P1 Rh1 Ta1 [Pnma, No. 62] / DFT-r2SCAN / average Ta Bader charge 1.39 e / average Rh Bader charge -0.52 e / average P Bader charge -0.87 e
Au4 Bi1 La2 Zn1 [P-3m1, No. 164] / DFT-r2SCAN / unscreened intraband plasma energy 3.40 eV / lowest bare plasma energy over all polarisations 2.40 eV / lowest plasmon energy ħω_pl 11.99 eV / total solar absorptance of an opaque surface 43 % / luminous transmittance of a 10 nm thick film 26 % / hyperbolic bandwidth 0.00 eV
C2 F5 O4 Rb1 Sb2 [P2₁2₁2₁, No. 19] / DFT-HSE06 / calculated smallest direct gap 4.70 eV / calculated Eg^SOC 4.61 eV / calculated direct gap Eg,dir with spin-orbit coupling included 4.68 eV
C2 Nb4 P1 Sb1 [P-6m2, No. 187] / DFT-r2SCAN / principal EFG component Vzz at the C site 0.36 ×10²¹ V/m² / η of the EFG at C 0.00 / principal EFG component Vzz at the Sb site -16.7 ×10²¹ V/m² / η of the EFG at Sb 0.00 / absolute value of eQV_zz/h at the antimony nucleus 219 MHz / highest Sb NQR frequency 65.7 MHz
orthorhombic perovskite EuNbO₃ / DFT-r2SCAN / imaginary part of the interband dielectric function at 3 eV 0.90 / imaginary part of the interband dielectric function at 5 eV 1.3
Co1 Cr2 S1 Se3 [Cm, No. 8] / DFT-HSE06 / calculated smallest direct gap 1.57 eV
Ac3 Np1 Rb3 Se8 [R-3m, No. 166] / DFT-HSE06 / calculated band-gap energy 2.5 eV
Al1 Bi1 Ca2 O6 [P2₁/c, No. 14] / r2SCAN+SOC / spin-orbit-induced spin splitting in the valence band 0.00 meV / valence-band linear Rashba/Dresselhaus spin-splitting coefficient 0.00 eV Å / conduction-band spin splitting Δc 0.00 meV / conduction-band spin-splitting coefficient α 0.00 eV Å
Eu1 H4 N12 P6 [Fmm2, No. 42] / DFT-r2SCAN / formation energy from the elements -0.7 eV atom⁻¹
F6 H18 N4 O10 S2 Te2 [P1, No. 1] / r2SCAN+SOC / spin-orbit-induced spin splitting in the valence band 5 meV / conduction-band spin splitting Δc 18 meV / conduction-band spin-splitting coefficient α 0.07 eV Å
La2 N1 Ni1 [Cmcm, No. 63] / DFT-r2SCAN / bulk modulus 82 GPa
RbIn5S8 [C2/m] / r2SCAN shifted to the HSE06 gap / refractive index at 589 nm for light polarized at 47° to a 2.67 / refractive index along the b axis at 589 nm 2.68 / n at 589 nm along the indicatrix axis 34° from the crystallographic c axis 2.73
ordered Mg₀.₇₅Zn₀.₂₅ [Cmcm, No. 63] / DFT-r2SCAN / zinc 3d density of states at the Fermi energy per eV per zinc atom 0.004
SrZnAs2 [I4/mmm] / DFT-r2SCAN / L* value 54 / CIE a* 8 / CIELAB b* -12 / CIELAB chroma 14
Ac1 Ca2 Se4 Tl1 [P2/m, No. 10] / r2SCAN+rVV10 / energy separation between the two highest valence bands 1.04 eV
Ba1 Mn1 O2 Se1 [Cmcm, No. 63] / DFT-HSE06 / calculated smallest direct gap 1.30 eV
C₁₄H₁₀Co₂O₁₀ [P-1, No. 2] / r2SCAN+rVV10 / formation energy from the elements -0.5 eV atom⁻¹
La3Cu8Ga3 [C2/m] / DFT-r2SCAN / per-atom electron population of the occupied La(5d) states 2.4 / La 5d-band center vs. EF (occupied states) -2.50 eV / per-atom electron population of the occupied La(4f) states 0.2 / La 4f-band center vs. EF (occupied states) -1.95 eV / per-atom electron population of the occupied Cu(3d) states 9.7 / Cu 3d-band center vs. EF (occupied states) -3.23 eV
Hf1 Ir2 Mg1 [Fm-3m, No. 225] / DFT-r2SCAN / per-atom electron population of the occupied Hf(5d) states 3.1 / Hf 5d-band center vs. EF (occupied states) -3.57 eV / per-atom electron population of the occupied Ir(5d) states 8.2 / Ir 5d-band center vs. EF (occupied states) -3.26 eV
Cs3Ag2MnCl8 [P-3m1] / DFT-HSE06 / calculated band-gap energy 0.0 eV
Rb2Sb4S7 [P-1] / r2SCAN+rVV10 / sulfur 3p band centre (filled states only, valence band top at zero) -2.07 eV
Hg1 O6 Pb2 S1 [P-1, No. 2] / r2SCAN+rVV10 / atomic volume 16 Å³ per atom
Co1 P8 W1 [P-31c, No. 163] / DFT-r2SCAN / absorption cross section per particle volume (C_abs/V) for a small sphere immersed in water, 400 to 700 nm 7.5 μm²/μm³ / absorption cross section per particle volume (C_abs/V) for a small sphere immersed in water, 700 to 1350 nm 2.6 μm²/μm³
BaIn2Ge2 [Pnma] / DFT-r2SCAN / atomic volume 28 Å³ per atom